Calculated properties

| Crystal | Symmetry | Case | Theory | Remark | Result |
|---|---|---|---|---|---|
| monoclinic HfO2 | P2_1/c | Cu substituting for Hf (CuHf), total magnetization (μB): 2 for q = -1, 1 for q = -2, metastable minimum for q = -2 | DD-r2SCAN | the spin is unsure; the host also self-traps holes; such values missed their lab check | emission FWHM at 0 K for hole capture in charge state -2 0.51 eV |
| β-Si3N4 | P63/m | interstitial Ti, net spin 2 μB at charge +2 and 3 μB at charge +1 | r²SCAN | such values missed their lab check | PL band width W(0 K) for electron capture by the +2 state 0.51 eV; emission FWHM at 0 K for hole capture in charge state +1 0.52 eV |
| 4H-SiC | P63mc | interstitial Ti, net spin 2 μB at charge +2 and 3 μB at charge +1 | HISS | such values missed their lab check | PL band width W(0 K) for electron capture by the +2 state 0.38 eV; emission FWHM at 0 K for hole capture in charge state +1 0.41 eV |
| wurtzite GaN | P63mc | Pd on Ga's site, net spin 2 μB at charge +1 and 3 μB at charge 0 | r²SCAN | such values missed their lab check | PL band width W(0 K) for electron capture by the +1 state 0.38 eV |